Computed values

compound	system	functional	remark	result
rutile TiO2 with 1 Al for Ti and 1 interstitial Li in 8 formula units	lowest arrangement found, stress-free, space group P1, the ideal rutile cell's axes a ≤ b, single domain at 0 K and fixed strain	DFT-LDA	the same calculation in r2SCAN+rVV10 missed its lab check; the cell is polar, so this may be a frozen ferroelectric's response; undoped rutile TiO2 comes out much too soft	orientationally averaged static dielectric constant 85.1; static dielectric constant ε$_{0}$ in the a direction 64.1; zero-frequency dielectric constant for E ∥ b 84.5; c-axis static κ 107
tetragonal (P42/nmc) phase of HfO$_{2}$ doped with Ba on 3.12% of cation sites, with 1.56% of the O sites vacant for charge compensation	in-plane cell vectors of the polar phase's (001) plane scaled by -1% biaxial strain, own orientation of lowest energy, one special quasi-random Hf$_{31}$BaO$_{63}$ cell	GGA-PBEsol	the same calculation in r2SCAN+rVV10 missed its lab check; the tetragonal cell is distorted, and is tetragonal only on average	average low-frequency dielectric constant at constant strain 34.1; static permittivity normal to the film at fixed strain, with its fourfold axis in the film's plane 33.5; smallest principal value of ε$_{r}$^S (static) 26.6; intermediate principal static dielectric constant (strain-clamped) 30.9; highest principal static relative permittivity at constant strain 44.9
m-phase Hf$_{0.5}$Zr$_{0.5}$O$_{2}$ (P21/c) containing scandium at 12.5% and niobium at 12.5% of all cations	fully relaxed, single Hf$_{12}$Zr$_{12}$Sc$_{4}$Nb$_{4}$O$_{64}$ SQS	DFT-LDA	-	average low-frequency dielectric constant at constant strain 19.9; smallest principal value of ε$_{r}$^S (static) 16.0; intermediate principal static dielectric constant (strain-clamped) 20.8; highest principal static relative permittivity at constant strain 22.9
polar orthorhombic (Pca21) HfO2 with Mg on 3.12% of the cation sites and compensating vacancies on 1.56% of the O sites	(111) film at +3% biaxial strain, one quasi-random Hf31MgO63 cell	r2SCAN+rVV10	not checked against measurements	average low-frequency dielectric constant at constant strain 25.6; out-of-plane static dielectric constant at fixed strain 23.6; average high-frequency dielectric constant ε$_{∞}$ 4.64; ε$_{aa}$(0) at fixed strain, a being the long axis 20.2; clamped static relative permittivity along b 28.0; static dielectric constant along the polar c axis at fixed strain 28.6
cerium-doped tetragonal HfO$_{2}$ (P42/nmc) at 12.5% cation substitution, dopants stacked in consecutive adjacent cation planes normal to the polar structure's c axis	unstrained Hf$_{28}$Ce$_{4}$O$_{64}$ supercell	r2SCAN+rVV10	this method missed its lab check; the tetragonal cell is distorted, and is tetragonal only on average	average low-frequency dielectric constant at constant strain 29.0; smallest principal value of ε$_{r}$^S (static) 25.4; intermediate principal static dielectric constant (strain-clamped) 30.1; highest principal static relative permittivity at constant strain 31.4
perovskite SrTiO$_{3}$:Ba (6 Ba_Sr per 8 f.u.)	one quasi-random cell, stress-free, space group Cm, pseudocubic axes a ≤ b ≤ c, single domain at 0 K and fixed strain	DFT-LDA	the same calculation in r2SCAN+rVV10 missed its lab check; functionals disagree over twofold along one direction; the cell is polar, so this may be a frozen ferroelectric's response; omits the quantum motion that keeps real SrTiO3 non-polar	orientationally averaged static dielectric constant 150; static dielectric constant ε$_{0}$ in the a direction 199; zero-frequency dielectric constant for E ∥ b 126; c-axis static κ 126
polar orthorhombic (Pca21) HfO$_{2}$ with Be on 3.12% of the cation sites and compensating vacancies on 1.56% of the O sites	(001) film, in-plane biaxial strain -2%, a single quasi-random Hf$_{31}$BeO$_{63}$ configuration	r2SCAN meta-GGA	not checked against measurements	average low-frequency dielectric constant at constant strain 20.2; out-of-plane static dielectric constant at fixed strain 21.7; average high-frequency dielectric constant ε$_{∞}$ 4.65; ε$_{aa}$(0) at fixed strain, a being the long axis 17.7; clamped static relative permittivity along b 21.2; static dielectric constant along the polar c axis at fixed strain 21.7
tetragonal P42/nmc Hf$_{0.5}$Zr$_{0.5}$O$_{2}$ with Y and Ta substituting 6.25% and 6.25% of the cations, respectively	fully relaxed, single Hf$_{14}$Zr$_{14}$Y$_{2}$Ta$_{2}$O$_{64}$ SQS	HSE06 hybrid DFT	the same calculation in r2SCAN+rVV10 missed its lab check; the tetragonal cell is distorted, and is tetragonal only on average; linear only in small fields	average low-frequency dielectric constant at constant strain 43.7; smallest principal value of ε$_{r}$^S (static) 19.5; intermediate principal static dielectric constant (strain-clamped) 52.9; highest principal static relative permittivity at constant strain 58.9
monoclinic (P21/c) ZrO2 with N on 3.12% of the anion sites and F on 3.12% of the anion sites	unstrained Zr$_{32}$O$_{60}$N$_{2}$F$_{2}$ supercell	DFT-LDA	-	average low-frequency dielectric constant at constant strain 19.2; smallest principal value of ε$_{r}$^S (static) 16.1; intermediate principal static dielectric constant (strain-clamped) 20.3; highest principal static relative permittivity at constant strain 21.3
tetragonal (P42/nmc) phase of HfO$_{2}$ doped with Zn on 9.38% of cation sites, with 4.69% of the O sites vacant for charge compensation	fully relaxed, single Hf$_{29}$Zn$_{3}$O$_{61}$ SQS	HSE06 hybrid DFT	the same calculation in r2SCAN+rVV10 missed its lab check; the tetragonal cell is distorted, and is tetragonal only on average	average low-frequency dielectric constant at constant strain 23.6; smallest principal value of ε$_{r}$^S (static) 20.9; intermediate principal static dielectric constant (strain-clamped) 23.9; highest principal static relative permittivity at constant strain 25.9
tetragonal (P42/nmc) ZrO2 with La on 6.25% of the cation sites, compensating vacancies on 1.56% of the O sites and uncompensated vacancies on 3.12% of the O sites	stress-free, one quasi-random Zr30La2O61 cell	HSE06 hybrid DFT	the same calculation in r2SCAN+rVV10 missed its lab check	average low-frequency dielectric constant at constant strain 50.6; smallest principal value of ε$_{r}$^S (static) 21.8; intermediate principal static dielectric constant (strain-clamped) 54.0; highest principal static relative permittivity at constant strain 76.2
perovskite-type SrTiO$_{3}$	(110) film at -1% biaxial strain, space group Cm, pseudocubic axes a ≤ b, single domain at 0 K and fixed strain	GGA-PBEsol	the same calculation in r2SCAN+rVV10 missed its lab check; functionals disagree over twofold along one direction; functionals disagree on whether it's polar; the cell is polar, so this may be a frozen ferroelectric's response; its symmetry isn't settled; omits the quantum motion that keeps real SrTiO3 non-polar	orientationally averaged static dielectric constant 740; static dielectric constant perpendicular to the film 341; static dielectric constant ε$_{0}$ in the a direction 740; zero-frequency dielectric constant for E ∥ b 1030; c-axis static κ 437
ZrO$_{2}$:Gd,F (P21/c monoclinic) with 3.12% cation-site Gd and 1.56% anion-site F	fully relaxed, single Zr$_{31}$GdO$_{63}$F SQS	GGA-PBEsol	-	average low-frequency dielectric constant at constant strain 20.5; smallest principal value of ε$_{r}$^S (static) 16.8; intermediate principal static dielectric constant (strain-clamped) 21.4; highest principal static relative permittivity at constant strain 23.1
coherent periodic TiO$_{2}$/SiO$_{2}$ multilayer in the anatase structure with (001)-oriented layers	1 and 1 cation planes in turn, stress-free, space group I-4m2, the ideal anatase cell's axes a ≤ b, single domain at 0 K and fixed strain	r2SCAN+rVV10 with PBEsol's Born charges and ε∞	this method missed its lab check	orientationally averaged static dielectric constant 14.5; static k value (out of plane) 11.8; static dielectric constant ε$_{0}$ in the a direction 15.9; zero-frequency dielectric constant for E ∥ b 15.9; c-axis static κ 11.8
monoclinic (P21/c) Hf0.5Zr0.5O2 with Tb on 12.5% of the cation sites and compensating vacancies on 3.12% of the O sites	stress-free, one quasi-random Hf14Zr14Tb4O62 cell	r2SCAN+rVV10	-	average low-frequency dielectric constant at constant strain 18.3; smallest principal value of ε$_{r}$^S (static) 15.7; intermediate principal static dielectric constant (strain-clamped) 18.8; highest principal static relative permittivity at constant strain 20.4
anatase TiO2 with 2 In for Ti and 2 interstitial Li in 8 formula units	lowest arrangement found, stress-free, space group P1, the ideal anatase cell's axes a ≤ b, single domain at 0 K and fixed strain	DFT-LDA	the same calculation in r2SCAN+rVV10 missed its lab check	orientationally averaged static dielectric constant 27.8; static dielectric constant ε$_{0}$ in the a direction 34.7; zero-frequency dielectric constant for E ∥ b 28.6; c-axis static κ 20.0
P21/c monoclinic phase of Hf$_{0.5}$Zr$_{0.5}$O$_{2}$ with Ca dopants at 3.12% of cation sites and charge-neutralizing O vacancies at 1.56% of sites	fully relaxed, single Zr$_{16}$Hf$_{15}$CaO$_{63}$ SQS	HSE06 hybrid DFT	-	average low-frequency dielectric constant at constant strain 18.0; smallest principal value of ε$_{r}$^S (static) 15.3; intermediate principal static dielectric constant (strain-clamped) 18.7; highest principal static relative permittivity at constant strain 20.0
monoclinic (P21/c) HfO2 with Sc on 9.38% of the cation sites and P on 9.38% of the cation sites	stress-free, one quasi-random Hf26Sc3P3O64 cell	GGA-PBEsol	-	average low-frequency dielectric constant at constant strain 17.6; smallest principal value of ε$_{r}$^S (static) 15.5; intermediate principal static dielectric constant (strain-clamped) 16.8; highest principal static relative permittivity at constant strain 20.5
polar orthorhombic (Pca2_1) HfO$_{2}$, La on 12.5% of cation sites, Ti on 6.25% of cation sites, compensating O vacancies on 3.12% of O sites	fully relaxed, single Hf$_{26}$La$_{4}$Ti$_{2}$O$_{62}$ SQS	DFT-LDA	the polar phase is strongly distorted	average low-frequency dielectric constant at constant strain 27.8; ε$_{aa}$(0) at fixed strain, a being the long axis 24.6; clamped static relative permittivity along b 26.9; static dielectric constant along the polar c axis at fixed strain 32.0
m-phase Hf$_{0.5}$Zr$_{0.5}$O$_{2}$ (P21/c) containing scandium at 12.5% and tantalum at 12.5% of all cations	fully relaxed, single Hf$_{12}$Zr$_{12}$Sc$_{4}$Ta$_{4}$O$_{64}$ SQS	HSE06 hybrid DFT	-	average low-frequency dielectric constant at constant strain 18.8; smallest principal value of ε$_{r}$^S (static) 15.6; intermediate principal static dielectric constant (strain-clamped) 19.4; highest principal static relative permittivity at constant strain 21.4
perovskite LaAlO3	(110) film at 0% biaxial strain, space group C2/c, pseudocubic axes a ≤ b, single domain at 0 K and fixed strain	GGA-PBEsol	not checked against measurements; its symmetry isn't settled	orientationally averaged static dielectric constant 26.9; static dielectric constant perpendicular to the film 28.5; static dielectric constant ε$_{0}$ in the a direction 26.9; zero-frequency dielectric constant for E ∥ b 26.9; c-axis static κ 26.9
polar orthorhombic (Pca21) Hf$_{0.5}$Zr$_{0.5}$O$_{2}$ with Be on 3.12% of the cation sites and compensating vacancies on 1.56% of the O sites	(001) film, in-plane biaxial strain 0%, a single quasi-random Zr$_{16}$Hf$_{15}$BeO$_{63}$ configuration	r2SCAN+rVV10	not checked against measurements	average low-frequency dielectric constant at constant strain 22.6; out-of-plane static dielectric constant at fixed strain 24.1; average high-frequency dielectric constant ε$_{∞}$ 4.81; ε$_{aa}$(0) at fixed strain, a being the long axis 19.4; clamped static relative permittivity along b 24.1; static dielectric constant along the polar c axis at fixed strain 24.1
P21/c monoclinic phase of Hf$_{0.5}$Zr$_{0.5}$O$_{2}$ with Zn dopants at 3.12% of cation sites and charge-neutralizing O vacancies at 1.56% of sites	fully relaxed, single Zr$_{16}$Hf$_{15}$ZnO$_{63}$ SQS	DFT-LDA	-	average low-frequency dielectric constant at constant strain 18.3; smallest principal value of ε$_{r}$^S (static) 15.2; intermediate principal static dielectric constant (strain-clamped) 19.1; highest principal static relative permittivity at constant strain 20.6
tetragonal (P42/nmc) HfO2 with Si on 6.25% of the cation sites and Ce on 6.25% of the cation sites	stress-free, one quasi-random Hf28Si2Ce2O64 cell	r2SCAN+rVV10	this method missed its lab check; the tetragonal cell is distorted, and is tetragonal only on average; the cell is held, and may deform if free; linear only in small fields	average low-frequency dielectric constant at constant strain 42.0; smallest principal value of ε$_{r}$^S (static) 19.2; intermediate principal static dielectric constant (strain-clamped) 48.4; highest principal static relative permittivity at constant strain 58.3